Calculated properties

Fe2Co3Ga intermetallic in Cmmm / r²SCAN-L / net spin moment 1.6 μB/atom
Cd7STe6 in R3m, -0.5% biaxial strain in the (0001) plane / r²SCAN / energy relative to the unstrained structure 0.524 meV per atom / average in-plane stress (tensile positive) -0.370 GPa
scandium vanadium nickel oxide (Sc2VNiO6) in P21/c / r²SCAN / crystallographic density Dx 4.872 g/cm^3 / ⟨dNN⟩ 1.956 Å / unit-cell parameter a 5.002 Å / b lattice parameter 5.374 Å / cell parameter along the c axis 8.980 Å / angle β between the conventional lattice vectors a and c 123.4 degrees
Zn3MnTe2Se2 in Cmm2, lattice parameters set to MnNi3Te2Se2 values / PBEsol+DMFT / maximum long-time d-shell magnetic moment in the paramagnetic phase 4.602 μ_B / highest instantaneous on-site magnetic moment of the d electrons 4.647 μ_B